Computed values

compound & space group & functional & result \\
\hline
Cs2K2O4Ti & I-42m, no. 121 & crystal optics for second-harmonic generation (r2SCAN+rVV10's bands, shifted to HSE06's gap) & minimum phase-matchable second-harmonic wavelength λSH 352 nm; optical anisotropy Δn (1064 nm) 0.057 \\
BeZnSn2As4 & I-4 & r²SCAN & computed bandgap energy 0.8 eV \\